Calculated properties

Formula & Symmetry & Case & Theory & Remark & Result & experiment \\
\hline
Ni_6 cluster on the clean TiN(100) surface & - & most stable structure located, not reacted with the substrate & RPBE & the same calculation in r2SCAN+rVV10 missed its lab check & binding energy per atom against isolated adatoms (positive if bound) 0.98 eV; energy to detach one atom as an isolated adatom 1.03 eV; energy per atom relative to the bulk metal 0.96 eV; binding energy per atom against free atoms (positive if bound) 3.17 eV; energy to split into adsorbed clusters of 4 and 2 atoms 1.51 eV; energy to split into adsorbed clusters of 3 and 3 atoms 2.00 eV & - \\
InGaZnO$_4$ in the amorphous phase & - & In atom (neighbours O at 2.05, 2.09, 2.36 and 2.43 Å; H at 1.69 Å; nearest metal Ga at 3.12 Å; 1.69 Å from the defect) at an O vacancy holding two H (charge 0; as two H on metals; the missing O was bonded to 2 In and 1 Ga; nearest metals In at 2.0 Å, Ga at 2.0 Å, In at 2.9 Å, Ga at 3.6 Å and Ga at 3.9 Å) & LAK ΔSCF on r2SCAN geometries & not checked against measurements; a learned potential made the glass; includes a lasting rearrangement of the glass & core-level In 3d binding-energy shift (relative to its element's mean in the defect-free film) -0.21 eV & - \\
Si$_{27}$C$_{18}$O$_{45}$H$_{54}$ supercell representing low-k OSG (SiCOH) with 2 terminal methyls per 3 Si & - & one NO molecule, transition state with closest guest–host pair O···H at 2.32 Å, in one cell's bottleneck centred 1.87 Å from the nearest atom of the glass without the guest & r2SCAN+rVV10 & the glass is a bond-switching model; the search can miss sites where the gas takes an electron or reacts & Bader charge of the molecule -0.04 e; share of the free molecule's spin that stays on it 0.97; bond length in the molecule 1.166 Å; largest displacement of an atom of the glass 0.53 Å; strain energy of the glass 0.24 eV & - \\
beta-silicon nitride & - & S replacing N (SN), charge -2, spin 1/2, on the N site with 3 Si at a mean 1.74 Å, about C1 symmetry, nucleus: Si with 4 N at 1.71 to 1.75 Å, 3.04 Å from the atom with the most spin & PBEsol on HSE06 geometries & this charge is never the stable one & net spin on the atom (in its Voronoi cell) 0.018 electrons & - \\
an adlayer of CH3O on Si/Ti-terminated C54-TiSi2(131) (axes a < b < c) & - & 1.11 nm² cell & optB88-vdW//rev-vdW-DF2 & not checked against measurements; the surface itself rearranges; at best metastable in rev-vdW-DF2; may be far too high, as forms that rebuild the surface were set aside & mean formation energy per adsorbate (12.7 per nm², against CH4(g), H2O(g) and H2(g)) 0.57 eV; mean formation energy per adsorbate (13.6 per nm², against CH4(g), H2O(g) and H2(g)) 0.79 eV & - \\
monoclinic ZrO$_2$, space group P21/c, doped with magnesium (6.25% of cation sites) and containing 3.12% compensating oxygen vacancies & - & stress-free, Zr$_{30}$Mg$_2$O$_{62}$ SQS supercell, one configuration & HSE & not checked against measurements & calculated band gap (counting any defect levels) 5.21 eV & - \\
As$_2$Se$_3$ (arsenic triselenide) & C2/m & Mo replacing As (MoAs), 4i site, CN = 6 (Se), mean d = 2.68 Å & r2SCAN+rVV10 & the spin is unsure & unpaired electrons (charge +1) 2; unpaired electrons (charge 0) 3; unpaired electrons (charge -3) 0.0; unpaired electrons (charge -4) 1 & - \\
Ga$_2$Au & Fm$\bar{3}$m & - & GGA-PBEsol & - & lattice constant a 6.0855 Å & a = 6.076 Å (C1) \\